Simulation summary

## CsCoF3 [C2/m], at 300 K
r²SCAN+U results
force from third-order IFCs as % of that from second-order IFCs at classical thermal displacements: 27
100 × τ_4ph⁻¹/τ_total⁻¹ for heat-carrying modes: 9
wave-like tunneling share of κ_L in percent: 16

## CrRhGeO6 [P4_2nm, #102], calculated at 600 K
r²SCAN+U results
force from third-order IFCs as % of that from second-order IFCs at classical thermal displacements: 18
100 × τ_4ph⁻¹/τ_total⁻¹ for heat-carrying modes: 5
wave-like tunneling share of κ_L in percent: 4